GeNbPt(010) surface [Pnma], film 9.8 angstroms in thickness / r2SCAN+SOC / density of states within about 0.2 eV of the Fermi level: 0.643 states/eV per atom
Ga2NTa3(001) surface [P4132], film 3.5 angstroms in thickness / r2SCAN+rVV10 / density of states within about 0.2 eV of the Fermi level: 0.617 states/eV per atom
C3Cr2Ti2(10-11) surface [R-3m], film 7.6 angstroms in thickness / PBEsol / density of states within about 0.2 eV of the Fermi level: 0.779 states/eV per atom / spin polarisation near the Fermi level: 6.86 % / largest spin moment on one atom: 0.839 μB
ScGeO [P4/nmm], (100) surface, 9.2 Å film / r2SCAN / density of states within about 0.2 eV of the Fermi level: 0.145 states/eV per atom
FeNi5(110) surface [P4/mmm], film 3.5 angstroms in thickness / HSE06 / density of states within about 0.2 eV of the Fermi level: 0.185 states/eV per atom / spin polarisation near the Fermi level: 17.77 % / largest spin moment on one atom: 3.375 μB
ScZn6Zr2, (10-10)-cut slab, ~13 Å thick ({11-20} of the parent hexagonal lattice), outermost Zn replaced by Li / PBEsol / density of states within about 0.2 eV of the Fermi level: 1.046 states/eV per atom
ScNbSi [P4/nmm], (100) surface, 9.6 Å film / optB86b-vdW / density of states within about 0.2 eV of the Fermi level: 1.147 states/eV per atom
Ga3MgNi4 [R-3m] / PBEsol / density of states within about 0.2 eV of the Fermi level: 0.439 states/eV per atom / shear modulus (Hill average): 53.57 GPa / Young's modulus (Hill average): 143.6 GPa / elastic constant C11: 259.0 GPa / elastic constant C12: 114.4 GPa / elastic constant C13: 87.59 GPa
AlCo2Zr2(010) surface [Immm], film 13.0 angstroms in thickness / HISS / density of states within about 0.2 eV of the Fermi level: 0.444 states/eV per atom
La2O [P4/mmm] / HISS / density of states within about 0.2 eV of the Fermi level: 0.785 states/eV per atom / mean Fermi velocity: 4.678 10⁵ m/s
CCr2Ga(11-20) surface [R-3m], film 8.5 angstroms in thickness / HSE06 / density of states within about 0.2 eV of the Fermi level: 0.236 states/eV per atom / spin polarisation near the Fermi level: -5.76 % / largest spin moment on one atom: 2.760 μB
FeRh2Ti3 [P4/mmm] / PBEsol / density of states within about 0.2 eV of the Fermi level: 0.912 states/eV per atom